At the LDA level, a neutral Al vacancy (site 2 of 2) in dhcp Al (space group P63/mmc) (36-atom cell) (remark: doubtful) shows a DOS within ~0.4 eV of E_F of 0.378 states/eV per atom. At the HSE06 level, InGa2Sb3 (space group C222_1, #20) shows a DOS within ~0.4 eV of E_F of 0.377 states/eV per atom. At the r2SCAN level, Sc4NiIn3 (space group P4/mmm) shows a DOS within ~0.4 eV of E_F of 0.531 states/eV per atom, a spin polarization P close to the Fermi level of 21.44 % and a largest single-site spin moment (m_max) of 0.432 Bohr magnetons. At the HSE06 level, La2TiIr4Ge3 (space group C222, #21) shows a DOS within ~0.4 eV of E_F of 0.474 states/eV per atom. According to HSE06, CsCl-type PdCu has a DOS within ~0.4 eV of E_F of 0.329 states/eV per atom. At the r2SCAN level, the neutral v(Co) defect in CoAuAgSn2 (space group P3m1, #156) (30-atom supercell) (remark: doubtful) shows a DOS within ~0.4 eV of E_F of 0.447 states/eV per atom, a spin polarization P close to the Fermi level of -10.93 %, a total magnetization of the cell of 1.484 Bohr magnetons and a largest single-site spin moment (m_max) of 1.044 Bohr magnetons. At the PBEsol level, the neutral v(Ba) defect in Ba2RuSnO6 (space group Fm-3m, #225) (30-atom supercell) (remark: doubtful) shows a DOS within ~0.4 eV of E_F of 0.313 states/eV per atom, a total magnetization of the cell of 8.297 Bohr magnetons and a largest single-site spin moment (m_max) of 1.469 Bohr magnetons. At the HSE06 level, Pb substituting for Ga (site 2 of 3) in Mg2NiGa8 (space group Cmmm) (1 in 24) shows a DOS within ~0.4 eV of E_F of 0.315 states/eV per atom.